## In4P3Sb [R3m], neutral P-on-Sb antisite, 32-atom cell, from the pure elements
mBEEF results
remark: doubtful: it includes the strain energy of another functional's geometry
formation energy E_f: -0.45 eV

## FrTl₂In [#11], neutral In monovacancy, relative to the pure elements, supercell of 32 atoms
DFT-HSE06 results
remark: doubtful: it includes the strain energy of another functional's geometry
formation energy E_f: 0.32 eV

## YHf₅In₈ [#127], distant dopant pair
DFT-r2SCAN results
remark: doubtful: the result may have an error that comes from the set-up or the analysis
pair interaction energy (negative = attractive): 0.008 eV

## W₃RuIr₂ [#123], (101) surface plane, t_film = 10.7 Å
r2SCAN+SOC results
remark: doubtful: it includes the strain energy of another functional's geometry
E_surf: 3.38 J m-2